Calculated properties

## gas-phase dissociative electron attachment e⁻ + AlCl2(NHMe) → AlCl(NHMe)⁻ + Cl
CCSD(T)//ωB97X-D3(BJ) results
remark: not checked against measurements
Eth (thermochemical, 0 K): 3.35 eV

## the gas-phase dissociative electron attachment e⁻ + AlHMe2 → AlHMe + CH3⁻
CCSD(T)//ωB97X-D3(BJ) results
remark: not checked against measurements
Eth (thermochemical, 0 K): 3.47 eV

## gas-phase dissociative electron attachment e⁻ + SnH(OMe)2 → SnH(OMe) + OCH3⁻
CCSD(T)//ωB97X-D3(BJ) results
remark: not checked against measurements
Eth (thermochemical, 0 K): 0.25 eV

## gas-phase ion-pair formation e⁻ + GeCl2(NMe2) → GeCl2⁻ + NMe2⁺ + e⁻
PBE0-D3(BJ)//ωB97X-D3(BJ) results
remark: not checked against measurements; a ground state's spin is unsure; the ion is taken intact, though it has a lower isomer
Eth (thermochemical, 0 K): 8.46 eV

## gas-phase ion-pair formation e⁻ + B(O)Me → BO⁻ + CH3⁺ + e⁻
CCSD(T)//ωB97X-D3(BJ) results
remark: not checked against measurements
Eth (thermochemical, 0 K): 12.10 eV

## gas-phase ion-pair formation e⁻ + NiCl2(thf) → NiCl2⁻ + THF⁺ + e⁻, thf: tetrahydrofuran
r2SCAN-D4//ωB97X-D3(BJ) results
remark: not checked against measurements
Eth (thermochemical, 0 K): 7.26 eV

## electron-impact cracking of AlH2(NH3) gas to AlH2⁺ + NH3 + 2e⁻
ωB97M-V//ωB97X-D3(BJ) results
remark: not checked against measurements
Eth (thermochemical, 0 K): 7.89 eV

## gas-phase ion-pair formation e⁻ + Si(nPr)(OMe)3 → Si(nPr)(OMe)2⁺ + OCH3⁻ + e⁻
r2SCAN-D4//ωB97X-D3(BJ) results
remark: not checked against measurements
Eth (thermochemical, 0 K): 9.37 eV

## gas-phase dissociative ionization e⁻ + Rh(MeCp)(CO)2 → Rh(MeCp)(CO)⁺ + CO + 2 e⁻
B2GP-PLYP-D3(BJ)//ωB97X-D3(BJ) results
remark: not checked against measurements
Eth (thermochemical, 0 K): 9.22 eV

## the gas-phase dissociative electron attachment e⁻ + Ge(OAc)2 → Ge(OAc)⁻ (rearranged) + OAc
B2GP-PLYP-D3(BJ)//ωB97X-D3(BJ) results
remark: not checked against measurements
Eth (thermochemical, 0 K): 3.45 eV

## gas-phase dissociative ionization e⁻ + As(vinyl) → As + C2H3⁺ + 2 e⁻
CCSD(T)//ωB97X-D3(BJ) results
remark: not checked against measurements
Eth (thermochemical, 0 K): 11.35 eV

## gas-phase dissociative electron attachment e⁻ + GeMe3(StBu) → GeMe2(StBu)⁻ + CH3
B2GP-PLYP-D3(BJ)//ωB97X-D3(BJ) results
remark: not checked against measurements
Eth (thermochemical, 0 K): 1.49 eV

## gas-phase ion-pair formation e⁻ + GaH2(NHMe) → GaH(NHMe)⁺ + H⁻ + e⁻
r2SCAN-D4//ωB97X-D3(BJ) results
remark: not checked against measurements
Eth (thermochemical, 0 K): 9.48 eV

## gas-phase dissociative ionization e⁻ + Sn(iPr) → Sn + iPr⁺ + 2 e⁻
CCSD(T)//ωB97X-D3(BJ) results
remark: not checked against measurements; an atom's spin-orbit lowering may be too small
Eth (thermochemical, 0 K): 9.30 eV

## gas-phase dissociative ionization e⁻ + SeMe(iPr) → SeMe⁺ + iPr + 2 e⁻
CCSD(T)//ωB97X-D3(BJ) results
remark: not checked against measurements
Eth (thermochemical, 0 K): 11.42 eV

## gas-phase ion-pair formation e⁻ + IrCp(C2Me2)(CO) → IrCp(C2Me2)⁻ + CO⁺ + e⁻, C2Me2: 2-butyne
ωB97M-V//ωB97X-D3(BJ) results
remark: not checked against measurements
Eth (thermochemical, 0 K): 15.19 eV

## gas-phase dissociative ionization e⁻ + InH2Ph → InHPh + H⁺ + 2 e⁻
PBE0-D3(BJ)//ωB97X-D3(BJ) results
remark: not checked against measurements
Eth (thermochemical, 0 K): 16.56 eV

## the gas-phase dissociative electron attachment e⁻ + Htfac → CH3C(O)CHCCF3 + OH⁻, parent molecule: trifluoroacetylacetone (enol)
B2GP-PLYP-D3(BJ)//ωB97X-D3(BJ) results
remark: not checked against measurements
Eth (thermochemical, 0 K): 3.40 eV

## gas-phase dissociative ionization e⁻ + InMe2(NiPr2) → InMe(NiPr2)⁺ + CH3 + 2 e⁻
ωB97M-V//ωB97X-D3(BJ) results
remark: not checked against measurements
Eth (thermochemical, 0 K): 8.28 eV

## dissociative electron capture by gaseous SiCl(OH) to form the SiCl⁻ anion and neutral OH
PBE0-D3(BJ)//ωB97X-D3(BJ) results
remark: not checked against measurements
Eth (thermochemical, 0 K): 3.82 eV

## the gas-phase dissociative electron attachment e⁻ + BEt → B + C2H5⁻
r2SCAN-D4//ωB97X-D3(BJ) results
remark: not checked against measurements
Eth (thermochemical, 0 K): 3.93 eV

## the gas-phase dissociative ionization e⁻ + InFI2 → InFI + I⁺ + 2 e⁻
PBE0-D3(BJ)//ωB97X-D3(BJ) results
remark: not checked against measurements
Eth (thermochemical, 0 K): 12.90 eV

## Ga(OH)⁺ + H + 2e⁻ channel in electron ionization of gaseous GaH(OH)
PBE0-D3(BJ)//ωB97X-D3(BJ) results
remark: not checked against measurements
Eth (thermochemical, 0 K): 10.55 eV

## gas-phase dissociative ionization e⁻ + IrCp(CO)(PH3) → Ir(CO)(PH3) + Cp⁺ + 2 e⁻
B2GP-PLYP-D3(BJ)//ωB97X-D3(BJ) results
remark: not checked against measurements
Eth (thermochemical, 0 K): 12.36 eV